iridium (#225), unsupported (110) film with a thickness of 1.09 nm, made, 8 atomic layers, with 9.5 F atoms/nm² adsorbed in an ordered layer on the top face, 300 K, current along [001] / PBEsol on rescaled r2SCAN geometries (remark: not checked against measurements; functionals differ widely on its moments) / ballistic conductance per unit width G/W 12.6 G₀/nm / area-normalized ballistic conductance 0.898 ×10¹⁵ S/m² / ballistic conductance per area normalized to the bulk value 0.436 / conductivity ratio σ/σ_bulk assuming equal, constant relaxation times 0.194
rhodium metal (#225), unsupported (111) film with a thickness of 0.66 nm, made, 3 atomic layers, with 8 F atoms/nm² adsorbed in an ordered layer on the top face, 300 K, current along [1-21] / PBEsol on rescaled r2SCAN geometries (remark: not checked against measurements) / ballistic conductance per unit width G/W 13.9 G₀/nm / area-normalized ballistic conductance 1.65 ×10¹⁵ S/m² / ballistic conductance per area normalized to the bulk value 0.710 / conductivity ratio σ/σ_bulk assuming equal, constant relaxation times 0.494 / ballistic conductance relative to the clean film along the same crystal direction 0.800
molybdenum (#229), unsupported (100) film with a thickness of 1.1 nm, made, 7 atomic layers, with 10.1 Cl atoms/nm² adsorbed in an ordered layer on the top face, 300 K, current along [011] / PBEsol on rescaled r2SCAN geometries (remark: not checked against measurements; the adsorbed atoms are so close that they probably repel and overlap) / width-normalized ballistic conductance at ΔEF = -0.2 eV 12.7 G₀/nm / width-normalized ballistic conductance at ΔEF = -0.1 eV 12.6 G₀/nm / width-normalized ballistic conductance at ΔEF = +0.1 eV 12.2 G₀/nm / width-normalized ballistic conductance at ΔEF = +0.2 eV 12.5 G₀/nm
nickel monoaluminide (#221), unsupported (110) film with a thickness of 0.2 nm, made, 1 atomic layer, 300 K, current along [001] / PBEsol on rescaled r2SCAN geometries (remark: not checked against measurements) / width-normalized ballistic conductance at ΔEF = -0.2 eV 2.69 G₀/nm / width-normalized ballistic conductance at ΔEF = -0.1 eV 2.48 G₀/nm / width-normalized ballistic conductance at ΔEF = +0.1 eV 2.33 G₀/nm / width-normalized ballistic conductance at ΔEF = +0.2 eV 2.38 G₀/nm